Crystal & Space group & Functional & Remark & Result \\
\hline
PbSnScLiO$_{6}$ & #146 & PBEsol & doubtful & hole conductivity effective mass (directional harmonic mean) 2.339 m0 \\
AlIn$_{5}$P$_{6}$ & #115 & TASK & - & hole conductivity effective mass (directional harmonic mean) 0.262 m0 \\
ZrBi$_{2}$PbO$_{6}$ & #146 & PBEsol & - & hole conductivity effective mass (directional harmonic mean) 0.955 m0; Voigt–Reuss–Hill shear modulus 14.54 GPa; VRH Young's modulus 41.18 GPa; elastic stiffness coefficient c$_{11}$ 147.5 GPa; elastic stiffness coefficient c$_{12}$ 126.8 GPa \\
BiLaO$_{2}$I$_{2}$ & #99 & r2SCAN+D3(BJ) & - & hole conductivity effective mass (directional harmonic mean) 0.723 m0 \\